DFT results

Pt2Cu5Zn (Pbam); r2SCAN meta-GGA; real dielectric function ε1(633 nm) -12; imaginary part of the dielectric function at 633 nm 18
Nb1 Pt4 Rh4 (I4/mmm, #139); r2SCAN meta-GGA; real dielectric function ε1(633 nm) -8.8; imaginary part of the dielectric function at 633 nm 33
Rh1 S4 Sn1 (C2/m, #12); r2SCAN+rVV10; real dielectric function ε1(633 nm) 8.7; imaginary part of the dielectric function at 633 nm 1.6
Pd5AlSn (P4/mmm); r2SCAN meta-GGA; real dielectric function ε1(633 nm) -12; imaginary part of the dielectric function at 633 nm 27
TiPdPtIn (F-43m); r2SCAN meta-GGA; real dielectric function ε1(633 nm) 2.0; imaginary part of the dielectric function at 633 nm 18
ZrMo2 (P63/mmc); r2SCAN meta-GGA; real dielectric function ε1(633 nm) -5.2; imaginary part of the dielectric function at 633 nm 34
CaLaPt8B2 (P6/mmm); r2SCAN meta-GGA; real dielectric function ε1(633 nm) -3.3; imaginary part of the dielectric function at 633 nm 21
Ag1 Ba2 Ir3 Sn4 (P-4m2, #115); r2SCAN meta-GGA; real dielectric function ε1(633 nm) -5.0; imaginary part of the dielectric function at 633 nm 13
La2Zn4Ga3Al (P-4m2); r2SCAN meta-GGA; real dielectric function ε1(633 nm) 2.3; imaginary part of the dielectric function at 633 nm 25
La2Ni3AgGa4 (P-4m2); r2SCAN meta-GGA; real dielectric function ε1(633 nm) -7.3; imaginary part of the dielectric function at 633 nm 15
BaSr2LaPt (P4/mmm); r2SCAN meta-GGA; real dielectric function ε1(633 nm) -2.8; imaginary part of the dielectric function at 633 nm 11
Cu3 Ru1 Zn4 (P4/mmm, #123); r2SCAN meta-GGA; real dielectric function ε1(633 nm) -5.2; imaginary part of the dielectric function at 633 nm 23
Mg1 N2 Ni6 Zn1 (Fm-3m, #225); r2SCAN meta-GGA; real dielectric function ε1(633 nm) -0.36; imaginary part of the dielectric function at 633 nm 11
Mg1 Ti1 (Cmme, #67); r2SCAN meta-GGA; real dielectric function ε1(633 nm) -1.5; imaginary part of the dielectric function at 633 nm 32
AgAu7In2Sb2 (C2/m); r2SCAN meta-GGA; real dielectric function ε1(633 nm) -22; imaginary part of the dielectric function at 633 nm 15
Sn6 Ta6 Y1 (P6/mmm, #191); r2SCAN meta-GGA; real dielectric function ε1(633 nm) 1.5; imaginary part of the dielectric function at 633 nm 19
Au1 S1 Sc2 (Cmcm, #63); r2SCAN meta-GGA; real dielectric function ε1(633 nm) -2.7; imaginary part of the dielectric function at 633 nm 11
Cl2 Cu2 Se1 (C2/c, #15); r2SCAN meta-GGA; real dielectric function ε1(633 nm) -0.52; imaginary part of the dielectric function at 633 nm 5.4
Pd5 Sn7 (I4mm, #107); r2SCAN meta-GGA; real dielectric function ε1(633 nm) -9.7; imaginary part of the dielectric function at 633 nm 24
B1 Cu2 Se4 Sr1 (I-42m, #121); r2SCAN meta-GGA; real dielectric function ε1(633 nm) 4.5; imaginary part of the dielectric function at 633 nm 1.8
inverse perovskite Sc3AlN; r2SCAN meta-GGA; real dielectric function ε1(633 nm) 12; imaginary part of the dielectric function at 633 nm 26
YbTe (Fm-3m); r2SCAN+rVV10; real dielectric function ε1(633 nm) 5.1; imaginary part of the dielectric function at 633 nm 3.0
Ti2Co3In (P4/mmm); r2SCAN meta-GGA; real dielectric function ε1(633 nm) 17; imaginary part of the dielectric function at 633 nm 27
Sr3Mn2GaO9 (P-3m1); r2SCAN+U; real dielectric function ε1(633 nm) 7.0; imaginary part of the dielectric function at 633 nm 1.5
Pt3 Sb1 (I4/mmm, #139); r2SCAN meta-GGA; real dielectric function ε1(633 nm) 16; imaginary part of the dielectric function at 633 nm 45
Bi1 Ga4 (Imma, #74); r2SCAN meta-GGA; real dielectric function ε1(633 nm) -45; imaginary part of the dielectric function at 633 nm 37
Ga2 La1 Zn6 (P4/mmm, #123); r2SCAN meta-GGA; real dielectric function ε1(633 nm) -8.1; imaginary part of the dielectric function at 633 nm 34
Hf1 P2 Sc1 (I41/amd, #141); r2SCAN meta-GGA; real dielectric function ε1(633 nm) 4.7; imaginary part of the dielectric function at 633 nm 7.3
ZrSn3 (Cmcm); r2SCAN meta-GGA; real dielectric function ε1(633 nm) -0.24; imaginary part of the dielectric function at 633 nm 33
Cu2 Ge2 Mg2 Sr1 (R-3m, #166); r2SCAN meta-GGA; real dielectric function ε1(633 nm) 13; imaginary part of the dielectric function at 633 nm 14
CuAgAu2 (P4/mmm); r2SCAN meta-GGA; real dielectric function ε1(633 nm) -11; imaginary part of the dielectric function at 633 nm 4.4
Ni3Pt4Zn (I4/mmm); r2SCAN meta-GGA; real dielectric function ε1(633 nm) -10; imaginary part of the dielectric function at 633 nm 23